| Formula | Symmetry | System | Theory | Remark | Formation energy [eV] |
|---|---|---|---|---|---|
| anatase-type ZrO2 | I41/amd | neutral Zr vacancy, 30-atom cell, O-rich | SevenNet-l3i5 (machine-learned potential) | - | 6.63 |
| SnPtSSe3 | P3m1 | neutral Sn-on-Se antisite (site 3 of 3), 24-atom cell, from the pure elements | r²SCAN | doubtful: it includes the strain energy of another functional's geometry | 0.66 |
| InGaAl2N4 | Pm | neutral Al vacancy (site 2 of 2), 32-site supercell, all Δμ = 0 relative to the elemental phases | r²SCAN | - | 9.04 |
| carbon | Fd-3m | neutral interstitial Li, 32-site supercell, all Δμ = 0 relative to the elemental phases | GGA-PBEsol | doubtful: it includes the strain energy of another functional's geometry | 8.64 |
| Zn2SnGeO6 | R3 | neutral Sn-on-Ge antisite, 40-atom cell, from the pure elements | MACE-MPA-0 (machine-learned potential) | - | 0.07 |
| Ti2AlN | P63/mmc | neutral O interstitial, 32-atom cell, from the pure elements | vdW-DF-C09 | doubtful: it includes the strain energy of another functional's geometry | -3.93 |
| ordered In0.625Ga0.375N | P-4 | neutral Ga-on-In antisite defect (site 1 of 4), 32-site supercell, all Δμ = 0 relative to the elemental phases | PBE+D3 | doubtful: it includes the strain energy of another functional's geometry | -1.08 |
| B3N2P | Cm | neutral B-on-P antisite defect (site 2 of 2), 36-site supercell, all Δμ = 0 relative to the elemental phases | DFT-LDA | doubtful: it includes the strain energy of another functional's geometry | 0.46 |
| ScNbB2 | Pmc21 | neutral Sc vacancy, 32-atom cell, from the pure elements | GGA-PBE | - | 4.46 |
| cubic K2Sn2O3 | - | neutral K self-interstitial, 28-site supercell, all Δμ = 0 relative to the elemental phases | WC | doubtful: it includes the strain energy of another functional's geometry | 2.64 |
| HfTiO4 | P21/m | neutral Hf vacancy, 24-atom cell, from the pure elements | r²SCAN | doubtful: it includes the strain energy of another functional's geometry | 14.57 |
| Ga2AlN3 | Imm2 | neutral Ga-on-Al antisite defect, 30-site supercell, all Δμ = 0 relative to the elemental phases | optB86b-vdW | doubtful: it includes the strain energy of another functional's geometry | 1.96 |
| AgBiAsI | R3m | neutral I-on-Bi antisite, 28-atom cell, from the pure elements | GGA-PBEsol | doubtful: it includes the strain energy of another functional's geometry | 0.12 |
| Ba2CuO2Cl | R-3m | neutral Cu vacancy, 24-site supercell, all Δμ = 0 relative to the elemental phases | PBE+D3 | doubtful: it includes the strain energy of another functional's geometry | 1.73 |
| IGZO | R3m | neutral Zn-on-Ga antisite defect, 28-site supercell, all Δμ = 0 relative to the elemental phases | GGA-PBE | - | 2.50 |
| ordered Sn0.5Ge0.5O | P4/nmm | neutral interstitial H, (001) biaxial strain ε = -0.75%, 32-atom cell, relative to the pure elements | MACE-MPA-0 (machine-learned potential) | doubtful: it includes the strain energy of another functional's geometry | -0.34 |
| R8 silicon | - | neutral single vacancy (site 2 of 2), 32-site supercell, all Δμ = 0 relative to the elemental phases | MACE-MPA-0 (machine-learned potential) | - | 1.95 |
| β-Sn3N4 | P63/m | neutral N interstitial, 28-atom cell, Sn-rich | PBE+D3(BJ) | doubtful: it includes the strain energy of another functional's geometry | 0.41 |
| BiSb3Se3Te3 | - | neutral Se-on-Sb antisite defect (next to 3 Se and 3 Te) in a sheet, 20-site supercell, all Δμ = 0 relative to the elemental phases | PBEsol+D3(BJ) | doubtful: it includes the strain energy of another functional's geometry | 1.39 |
| kyawthuite (BiSbO4) | C2/c | neutral O vacancy (3-fold site), 36-atom cell, from the pure elements | r²SCAN | - | 3.47 |
| Co4NiSi10 | C2/m | neutral Ni-on-Si antisite defect (site 1 of 5), 45-site supercell, all Δμ = 0 relative to the elemental phases | r²SCAN | doubtful: it includes the strain energy of another functional's geometry | 1.24 |
| Ge3Si13 | Cm | neutral Si vacancy (site 12 of 13), 32-atom cell, Ge-rich | DFT-LDA | doubtful: it includes the strain energy of another functional's geometry | 3.11 |
| reidite (zirconium orthosilicate) | I4_1/a | neutral Zr vacancy, 24-site supercell, all Δμ = 0 relative to the elemental phases | GGA-PBE | - | 16.34 |
| ordered Cd0.5Zn0.5S | R3m | neutral Cd vacancy, 28-site supercell, all Δμ = 0 relative to the elemental phases | GGA-PBE | doubtful: it includes the strain energy of another functional's geometry | 3.31 |